crystal & symmetry & functional & result \\
\hline
ZnSnAsP & I2₁2₁2₁, No. 24 & r²SCAN & maximum longitudinal piezoelectric modulus e 0.07 C/m²; highest longitudinal piezoelectric charge constant d 0.7 pC/N; highest piezoelectric d constant for shear deformation 1.4 pC/N; abs(dh) 0.0 pC/N; max. longitudinal piezo voltage constant g 5.5 mV m/N; max. thickness-mode k² 0.0 % \\
Y2Ag2Te3S & Cm & r2SCAN+rVV10 and r2SCAN & maximum longitudinal piezoelectric modulus e 0.30 C/m²; highest longitudinal piezoelectric charge constant d 4.8 pC/N; highest piezoelectric d constant for shear deformation 10.3 pC/N; abs(dh) 1.9 pC/N; max. longitudinal piezo voltage constant g 27.0 mV m/N; max. thickness-mode k² 0.6 % \\
Gd₃FeAlS₇ & P6₃, No. 173 & r2SCAN and HSE06 & maximum longitudinal piezoelectric modulus e 1.04 C/m²; highest longitudinal piezoelectric charge constant d 14.4 pC/N; highest piezoelectric d constant for shear deformation 15.2 pC/N; abs(dh) 5.4 pC/N; max. longitudinal piezo voltage constant g 91.8 mV m/N; max. thickness-mode k² 7.0 % \\
CdZn₂Se₃ & Cc, No. 9 & r2SCAN+rVV10 and r2SCAN & maximum longitudinal piezoelectric modulus e 0.15 C/m²; highest longitudinal piezoelectric charge constant d 2.3 pC/N; highest piezoelectric d constant for shear deformation 4.0 pC/N; abs(dh) 0.2 pC/N; max. longitudinal piezo voltage constant g 26.4 mV m/N; max. thickness-mode k² 0.3 % \\
As2S5 & Fdd2 & r2SCAN+rVV10 and r2SCAN & maximum longitudinal piezoelectric modulus e 0.17 C/m²; abs(dh) 5.8 pC/N; max. thickness-mode k² 4.1 %; largest effective transverse piezoelectric coefficient of a clamped film 0.26 C/m²; maximum thin-film energy harvesting figure of merit 1.0 GPa \\
La₃Y₅O₁₂ & P1, No. 1 & r²SCAN & maximum longitudinal piezoelectric modulus e 0.20 C/m²; highest longitudinal piezoelectric charge constant d 1.2 pC/N; highest piezoelectric d constant for shear deformation 1.8 pC/N; abs(dh) 0.6 pC/N; max. longitudinal piezo voltage constant g 9.1 mV m/N; max. thickness-mode k² 0.1 % \\
hexagonal BaBr2 & P-62m & r2SCAN+rVV10 and r2SCAN & maximum longitudinal piezoelectric modulus e 0.41 C/m²; highest longitudinal piezoelectric charge constant d 15.9 pC/N; highest piezoelectric d constant for shear deformation 31.9 pC/N; abs(dh) 0.0 pC/N; max. longitudinal piezo voltage constant g 167 mV m/N; max. thickness-mode k² 3.7 % \\
LiBa₄CuO₄(CO₃)₂ & I-42m, No. 121 & r²SCAN & maximum longitudinal piezoelectric modulus e 0.37 C/m²; highest longitudinal piezoelectric charge constant d 6.1 pC/N; highest piezoelectric d constant for shear deformation 14.2 pC/N; abs(dh) 0.0 pC/N; max. longitudinal piezo voltage constant g 37.8 mV m/N; max. thickness-mode k² 0.7 % \\
ferrielectric CuInP₂S₆ & - & r2SCAN+rVV10 and r2SCAN & maximum longitudinal piezoelectric modulus e 0.33 C/m²; highest longitudinal piezoelectric charge constant d 11.4 pC/N; highest piezoelectric d constant for shear deformation 11.3 pC/N; abs(dh) 8.2 pC/N; max. longitudinal piezo voltage constant g 180 mV m/N; max. thickness-mode k² 5.3 % \\
TiVO₃ & R3c, No. 161 & r2SCAN+U and HSE06 & maximum longitudinal piezoelectric modulus e 3.17 C/m²; highest longitudinal piezoelectric charge constant d 13.4 pC/N; highest piezoelectric d constant for shear deformation 26.8 pC/N; abs(dh) 9.0 pC/N; max. longitudinal piezo voltage constant g 41.8 mV m/N; max. thickness-mode k² 10.5 % \\
Cu2O3 & Fdd2 & r²SCAN & maximum longitudinal piezoelectric modulus e 0.29 C/m²; highest longitudinal piezoelectric charge constant d 3.6 pC/N; highest piezoelectric d constant for shear deformation 5.3 pC/N; abs(dh) 0.5 pC/N; max. longitudinal piezo voltage constant g 33.2 mV m/N; max. thickness-mode k² 0.4 % \\
Ca2Si5N8 & Cc & r²SCAN & maximum longitudinal piezoelectric modulus e 0.30 C/m²; highest longitudinal piezoelectric charge constant d 1.2 pC/N; highest piezoelectric d constant for shear deformation 1.2 pC/N; abs(dh) 1.1 pC/N; max. longitudinal piezo voltage constant g 9.1 mV m/N; max. thickness-mode k² 0.3 % \\
La₃FeO₆ & Cmc2₁, No. 36 & r2SCAN+U and HSE06 & maximum longitudinal piezoelectric modulus e 0.09 C/m²; highest longitudinal piezoelectric charge constant d 1.7 pC/N; highest piezoelectric d constant for shear deformation 4.5 pC/N; abs(dh) 1.6 pC/N; max. longitudinal piezo voltage constant g 11.0 mV m/N; max. thickness-mode k² 0.0 % \\
Zr₁₁VO₂₄ & Pmm2, No. 25 & r2SCAN+U and HSE06 & maximum longitudinal piezoelectric modulus e 1.50 C/m²; highest longitudinal piezoelectric charge constant d 44.3 pC/N; highest piezoelectric d constant for shear deformation 113 pC/N; abs(dh) 1.1 pC/N; max. longitudinal piezo voltage constant g 81.2 mV m/N; max. thickness-mode k² 2.2 % \\
CuHgSI & Pna2₁, No. 33 & r2SCAN+rVV10 and r2SCAN & maximum longitudinal piezoelectric modulus e 0.33 C/m²; highest longitudinal piezoelectric charge constant d 10.5 pC/N; highest piezoelectric d constant for shear deformation 20.2 pC/N; abs(dh) 3.9 pC/N; max. longitudinal piezo voltage constant g 81.6 mV m/N; max. thickness-mode k² 1.4 % \\
Lu₁₅ScO₂₄ & C2, No. 5 & r²SCAN & maximum longitudinal piezoelectric modulus e 0.06 C/m²; highest longitudinal piezoelectric charge constant d 0.2 pC/N; highest piezoelectric d constant for shear deformation 0.4 pC/N; abs(dh) 0.2 pC/N; max. longitudinal piezo voltage constant g 2.1 mV m/N; max. thickness-mode k² 0.0 % \\
CuCo4AlSe8 & F-43m & r²SCAN & maximum longitudinal piezoelectric modulus e 0.10 C/m²; highest longitudinal piezoelectric charge constant d 0.8 pC/N; highest piezoelectric d constant for shear deformation 1.4 pC/N; abs(dh) 0.0 pC/N; max. longitudinal piezo voltage constant g 5.6 mV m/N; max. thickness-mode k² 0.0 % \\
ordered ZnSe₀.₂₅S₀.₇₅ & P-43m, No. 215 & r²SCAN & maximum longitudinal piezoelectric modulus e 0.10 C/m²; highest longitudinal piezoelectric charge constant d 1.1 pC/N; highest piezoelectric d constant for shear deformation 1.9 pC/N; abs(dh) 0.0 pC/N; max. longitudinal piezo voltage constant g 14.0 mV m/N; max. thickness-mode k² 0.1 % \\
ordered MoTe₀.₅Se₁.₅ & P3m1, No. 156 & r2SCAN+rVV10 and r2SCAN & maximum longitudinal piezoelectric modulus e 0.16 C/m²; highest longitudinal piezoelectric charge constant d 3.4 pC/N; highest piezoelectric d constant for shear deformation 2.7 pC/N; abs(dh) 3.2 pC/N; max. longitudinal piezo voltage constant g 51.7 mV m/N; max. thickness-mode k² 0.8 % \\
Cs2Al2As2O7 & Imm2 & r²SCAN & maximum longitudinal piezoelectric modulus e 0.38 C/m²; highest longitudinal piezoelectric charge constant d 14.9 pC/N; highest piezoelectric d constant for shear deformation 21.8 pC/N; abs(dh) 0.5 pC/N; max. longitudinal piezo voltage constant g 218 mV m/N; max. thickness-mode k² 3.4 % \\
Ag₃WO₃F₃ & R3, No. 146 & r²SCAN & maximum longitudinal piezoelectric modulus e 0.76 C/m²; largest effective transverse piezoelectric coefficient of a clamped film 0.81 C/m²; maximum thin-film energy harvesting figure of merit 3.3 GPa \\
Nb2Ir2InSb & I-42d & r²SCAN & maximum longitudinal piezoelectric modulus e 1.14 C/m²; highest longitudinal piezoelectric charge constant d 7.3 pC/N; highest piezoelectric d constant for shear deformation 12.9 pC/N; abs(dh) 0.0 pC/N; max. longitudinal piezo voltage constant g 25.6 mV m/N; max. thickness-mode k² 1.6 % \\
MgTiIrAl & F-43m, No. 216 & r²SCAN & maximum longitudinal piezoelectric modulus e 0.30 C/m²; highest longitudinal piezoelectric charge constant d 1.2 pC/N; highest piezoelectric d constant for shear deformation 2.1 pC/N; abs(dh) 0.0 pC/N; max. longitudinal piezo voltage constant g 3.7 mV m/N; max. thickness-mode k² 0.1 % \\
Zn₂P₂S₇ & C2, No. 5 & r²SCAN & maximum longitudinal piezoelectric modulus e 0.08 C/m²; highest longitudinal piezoelectric charge constant d 2.0 pC/N; highest piezoelectric d constant for shear deformation 7.1 pC/N; abs(dh) 2.5 pC/N; max. longitudinal piezo voltage constant g 29.3 mV m/N; max. thickness-mode k² 0.2 % \\